Simulation summary

compound; theory; orbital-resolved DOS at E_F for Bi 6s (eV⁻¹ per Bi atom); orbital-resolved DOS at E_F for Bi 6p (eV⁻¹ per Bi atom); orbital-resolved DOS at E_F for Pd 4d (eV⁻¹ per Pd atom); orbital-resolved DOS at E_F for Se 4p (eV⁻¹ per Se atom)
padmaite (PdBiSe); DFT (r2SCAN); 0.066; 0.21; 0.39; 0.44